hybrid DFT (HSE06) gives a Rh-for-Ga substitution (Rh_Ga) in wurtzite GaN (space group #186) (ground-state structure at each charge state q) (remark: not checked against measurements) a lowest diagonal component of the elastic dipole tensor in its principal axes, for charge state +1 and a Fermi level at the valence band edge (positive if it swells the crystal) of -0.9 eV, a middle of the three eigenvalues of the elastic dipole P, charge state q = +1, Fermi level pinned at the VBM, P > 0 for expansion of 2.9 eV and a largest principal value of the elastic dipole tensor in charge state +1 with the Fermi level at the VBM (positive for lattice expansion) of 9.6 eV. hybrid DFT (HSE06) predicts that a C interstitial next to O at a substitutional site (C_i–O_C) in C (space group #227) (ground-state structure at each charge state q) has a P_min (q = 0), lowest principal value of the elastic dipole tensor Pij (P > 0 for expansion) of 7.1 eV, a P2 (q = 0), elastic dipole tensor eigenvalue with P1 ≤ P2 ≤ P3 (positive for expansion) of 10.3 eV and a largest eigenvalue of the defect force-dipole tensor at charge 0 (positive when the defect expands the lattice) of 67.3 eV. DFT (r2SCAN) predicts that C at a substitutional site next to As at a substitutional site (C_Si–As_Si) in diamond cubic Si (ground-state structure at each charge state q) (remark: the pair may not be bound) has a P_min (q = 0), lowest principal value of the elastic dipole tensor Pij (P > 0 for expansion) of -14.7 eV, a P2 (q = 0), elastic dipole tensor eigenvalue with P1 ≤ P2 ≤ P3 (positive for expansion) of -14.7 eV and a largest eigenvalue of the defect force-dipole tensor at charge 0 (positive when the defect expands the lattice) of 0.9 eV. DD-r2SCAN predicts that a Si-for-Zr substitution (Si_Zr) in monoclinic ZrO2 (ground-state structure at each charge state q) (remark: not checked against measurements) has a P_min (q = 0), lowest principal value of the elastic dipole tensor Pij (P > 0 for expansion) of -5.7 eV, a P2 (q = 0), elastic dipole tensor eigenvalue with P1 ≤ P2 ≤ P3 (positive for expansion) of 0.5 eV and a largest eigenvalue of the defect force-dipole tensor at charge 0 (positive when the defect expands the lattice) of 10.5 eV.